Calculated properties

With PW6B95-D3(BJ)//ωB97X-D3(BJ), we obtain for the HF···Si(OCH₃)(OSiH₃)₃ reactant complex on the gas-phase pathway to Si(OH)(OSiH₃)₃ + CH₃F (singlet; second reactant: a molecular model of a methoxy group; surface modeled: silica) (remark: not checked against measurements) an enthalpy at 298 K relative to the separated reactants of -32.8 kJ/mol.
With r2SCAN-D4//ωB97X-D3(BJ), we obtain for an intermediate of the gas-phase oxidative addition Rh(MeCp) + Si2H6 → Rh(MeCp)(SiH3)2 (triplet, with both the old and the new bonds) (remark: not checked against measurements) an enthalpy at 298 K relative to the separated reactants of -181.6 kJ/mol.
Calculations on the product complex of the gas-phase ligand exchange MoOF4 + Si2H6 → MoH(O)F3 + SiH3SiH2F (singlet) with r2SCAN-D4//ωB97X-D3(BJ) (remark: not checked against measurements) yield an enthalpy at 298 K relative to the separated reactants of -17.6 kJ/mol.
Calculations on the product complex of the gas-phase ligand exchange TaBr5 + Al(CH3)2Cl → TaBr4Cl + Al(CH3)2Br (singlet) with r2SCAN-D4//ωB97X-D3(BJ) (remark: not checked against measurements) yield an enthalpy at 298 K relative to the separated reactants of -84.9 kJ/mol.
With PBE0-D3(BJ)//ωB97X-D3(BJ), we obtain for the product complex of the gas-phase abstraction TaH3Cp2 + OH → TaH2Cp2 + H2O (S = 1/2) (remark: not checked against measurements; strong spin-orbit coupling is left out) an enthalpy at 298 K relative to the separated reactants of -248.3 kJ/mol.
Calculations on the reactant complex of the gas-phase oxidative addition Co(CO)3 + NH3 → CoH(NH2)(CO)3 (doublet) with r2SCAN-D4//ωB97X-D3(BJ) (remark: not checked against measurements) yield an enthalpy at 298 K relative to the separated reactants of -89.5 kJ/mol.
Calculations on the reactant complex of the gas-phase oxygen transfer Rh(acac) + N2O → RhO(acac) + N2 (triplet; acac: acetylacetonate) with ωB97M-V//ωB97X-D3(BJ) (remark: not checked against measurements; a ground state's spin is unsure) yield an enthalpy at 298 K relative to the separated reactants of -61.1 kJ/mol.
Calculations on the reactant complex of the gas-phase abstraction WOF4 + H → WOF3 + HF (doublet) with ωB97M-V//ωB97X-D3(BJ) (remark: not checked against measurements; strong spin-orbit coupling is left out) yield an enthalpy at 298 K relative to the separated reactants of 0.8 kJ/mol.
With ωB97M-V//ωB97X-D3(BJ), we obtain for an intermediate of the gas-phase ligand exchange Nb((CH3)3CN)(N(CH3)2)3 + AlH3 → NbH((CH3)3CN)(N(CH3)2)2 + AlH2(N(CH3)2) (in the singlet state, with the new bonds and those yet to be cleaved) (remark: not checked against measurements) an enthalpy at 298 K relative to the separated reactants of -161.0 kJ/mol.
Calculations on the reactant complex of the gas-phase insertion NbH3Cp2 + SiH2 → NbH2(SiH3)Cp2 (spin-zero state) with ωB97M-V//ωB97X-D3(BJ) (remark: not checked against measurements) yield an enthalpy at 298 K relative to the separated reactants of -100.2 kJ/mol.
Calculations on an intermediate of the gas-phase ligand exchange Ir(MeCp)(chd) + AlH3 → IrH(chd) + AlH2(MeCp) (singlet, with both the old and the new bonds; chd: 1,3-cyclohexadiene) with PBE0-D3(BJ)//ωB97X-D3(BJ) (remark: not checked against measurements) yield an enthalpy at 298 K relative to the separated reactants of -100.7 kJ/mol.
Calculations on the product complex of the vapor-phase ligand redistribution MoCl₅ + AlH₃ → MoHCl₄ + AlH₂Cl (S = 1/2) with PBE0-D3(BJ)//ωB97X-D3(BJ) (ωB97X-V for some structures) (remark: not checked against measurements) yield an enthalpy at 298 K relative to the separated reactants of -257.5 kJ/mol.
With PBE0-D3(BJ)//ωB97X-D3(BJ), we obtain for the reactant complex of the gas-phase abstraction WH2Cp2 + CH3 → WHCp2 + CH4 (doublet) (remark: not checked against measurements; strong spin-orbit coupling is left out) an enthalpy at 298 K relative to the separated reactants of -6.5 kJ/mol.
Calculations on an intermediate of the gas-phase ligand exchange Ni(CH2CHCH2)Cp + AlI3 → NiCpI + Al(CH2CHCH2)I2 (singlet, with both the old and the new bonds) with r2SCAN-D4//ωB97X-D3(BJ) (remark: not checked against measurements) yield an enthalpy at 298 K relative to the separated reactants of -79.9 kJ/mol.
Calculations on the product complex of the gas-phase ligand exchange Ti(N(CH3)2)3Cp + AlH3 → TiH(N(CH3)2)2Cp + AlH2(N(CH3)2) (spin-zero state) with ωB97M-V//ωB97X-D3(BJ) (remark: not checked against measurements) yield an enthalpy at 298 K relative to the separated reactants of -168.7 kJ/mol.
Calculations on the product complex of the gas-phase silylation RuCl2(CO)3 + Si2H6 → Ru(SiH3)Cl(CO)3 + SiH3Cl (singlet) with PW6B95-D3(BJ)//ωB97X-D3(BJ) (remark: not checked against measurements) yield an enthalpy at 298 K relative to the separated reactants of -153.4 kJ/mol.